NaIrSe2 (space group R3m)
functional: LDA
directionally averaged hole effective mass (harmonic mean): 0.952 m_0

Sc2InAlN4 (space group P4mm)
functional: r²SCAN
directionally averaged hole effective mass (harmonic mean): 0.618 m_0

YInSSe (space group R3m)
functional: PBEsol
directionally averaged hole effective mass (harmonic mean): 0.266 m_0

Cd5ZnSe2Te4 (space group P3m1)
functional: SCAN+rVV10
directionally averaged hole effective mass (harmonic mean): 0.206 m_0

Sr2CdBiSb (space group Cmc21)
functional: r²SCAN
directionally averaged hole effective mass (harmonic mean): 0.187 m_0

RbKAs2F8 (space group C2)
functional: M11-L
remark: doubtful
directionally averaged hole effective mass (harmonic mean): 9.166 m_0

LiAg2NbSe2S2 (space group P2)
functional: optB88-vdW
directionally averaged hole effective mass (harmonic mean): 0.845 m_0
ΔH_mix relative to LiAg2NbSe4 (P-42m) and LiAg2NbS4 (P-42m): -3.265 meV/atom

CsRbLi2Hg2Se4 (space group Cmm2)
functional: r²SCAN+D3(BJ)-ATM
remark: doubtful
directionally averaged hole effective mass (harmonic mean): 1.363 m_0

ZnCd4S2Se3 (space group Imm2)
functional: TASK
directionally averaged hole effective mass (harmonic mean): 0.397 m_0

In3NbO4 (space group Imm2)
functional: r²SCAN
remark: doubtful
directionally averaged hole effective mass (harmonic mean): 0.743 m_0

Mg2Hg2ZnS5 (space group Cm)
functional: PBEsol
directionally averaged hole effective mass (harmonic mean): 0.381 m_0
G_H: 19.17 GPa
Hill Young's modulus E_H: 52.12 GPa
Poisson's ratio (Voigt–Reuss–Hill average): 0.359
longitudinal acoustic velocity (polycrystalline average): 4.218 km s⁻¹
transverse wave speed c_T in a polycrystalline solid: 1.976 km s⁻¹

ordered Si0.75Ge0.25S2 (space group P1)
functional: rVV10
directionally averaged hole effective mass (harmonic mean): 1.433 m_0
G_H: 10.03 GPa
Hill Young's modulus E_H: 25.75 GPa
maximum zone-centre vibrational frequency of the computational cell: 558.5 1/cm
ΔH_mix relative to SiS2 (P21/c) and GeS2 (P21/c): 0.867 meV/atom
Poisson's ratio (Voigt–Reuss–Hill average): 0.284

MgLa2SiO6 (space group R-3)
functional: LDA+U
directionally averaged hole effective mass (harmonic mean): 1.755 m_0
G_H: 48.96 GPa
Hill Young's modulus E_H: 135.3 GPa
elastic constant C11: 263.2 GPa
elastic constant C12: 187.0 GPa

InAl2P2As (space group Cm)
functional: MS-B86bl
directionally averaged hole effective mass (harmonic mean): 0.299 m_0

BaPbS2 (space group Pm)
functional: optB88-vdW
directionally averaged hole effective mass (harmonic mean): 0.399 m_0

SnHgTeSe (space group Cm)
functional: PBEsol
directionally averaged hole effective mass (harmonic mean): 0.827 m_0

Sr2HfSe4 (space group Pbam)
functional: AM05
directionally averaged hole effective mass (harmonic mean): 0.464 m_0

Zn4SeS2Te (space group Cm)
functional: N12
directionally averaged hole effective mass (harmonic mean): 0.318 m_0
ΔH_mix relative to Zn4S3Te (Cm) and Zn4Se3Te (Cm): 8.951 meV/atom

Hf3TiS8 (space group R-3m)
functional: r²SCAN
directionally averaged hole effective mass (harmonic mean): 0.385 m_0

K2ScSbTe2S2 (space group P2/m)
functional: LDA
directionally averaged hole effective mass (harmonic mean): 0.421 m_0

Ba3PCl3 (space group Pm-3m)
functional: PBEsol
directionally averaged hole effective mass (harmonic mean): 0.336 m_0
G_H: 17.84 GPa
Hill Young's modulus E_H: 45.22 GPa
elastic constant C11: 78.14 GPa
elastic constant C12: 9.48 GPa

SrSnS2 (space group Pmc21)
functional: HSE06
directionally averaged hole effective mass (harmonic mean): 0.118 m_0

SrZrAs2O8 (space group C2/m)
functional: HSE06
remark: doubtful
directionally averaged hole effective mass (harmonic mean): 4.842 m_0

InSbS3 (space group Cmc21)
functional: r²SCAN+D3(BJ)
directionally averaged hole effective mass (harmonic mean): 0.561 m_0

CuNCO (space group Cmcm)
functional: PBEsol+D3(BJ)
directionally averaged hole effective mass (harmonic mean): 1.060 m_0

MgGeN2 (space group P63/mmc)
functional: r²SCAN
directionally averaged hole effective mass (harmonic mean): 1.079 m_0

AgZnInS3 (space group Cm)
functional: optB88-vdW
remark: doubtful
directionally averaged hole effective mass (harmonic mean): 1.056 m_0

CdMg2S2O (space group Cm)
functional: PBEsol
directionally averaged hole effective mass (harmonic mean): 0.472 m_0
G_H: 19.57 GPa
Hill Young's modulus E_H: 53.53 GPa
maximum zone-centre vibrational frequency of the computational cell: 473.7 1/cm
ΔH_mix relative to CdMg2O3 (P3m1) and CdMg2S3 (P3m1): 48.37 meV/atom
Poisson's ratio (Voigt–Reuss–Hill average): 0.368

MgCd3STe3 (space group Amm2)
functional: r²SCAN
directionally averaged hole effective mass (harmonic mean): 0.295 m_0

Cs2Sr2PBi (space group P4mm)
functional: WC
directionally averaged hole effective mass (harmonic mean): 0.785 m_0

BaSrAl4O8 (space group P-31m)
functional: PBEsol
directionally averaged hole effective mass (harmonic mean): 2.165 m_0
G_H: 50.00 GPa
Hill Young's modulus E_H: 129.0 GPa
elastic constant C11: 189.9 GPa
elastic constant C12: 92.10 GPa
elastic constant C13: 55.95 GPa

LiCuInAlTeS3 (space group P1)
functional: PBEsol
directionally averaged hole effective mass (harmonic mean): 0.474 m_0
G_H: 21.84 GPa
Hill Young's modulus E_H: 57.68 GPa
maximum zone-centre vibrational frequency of the computational cell: 414.5 1/cm
ΔH_mix relative to LiCuInAlTe4 (I-4) and LiCuInAlS4 (I-4): 25.10 meV/atom
Poisson's ratio (Voigt–Reuss–Hill average): 0.320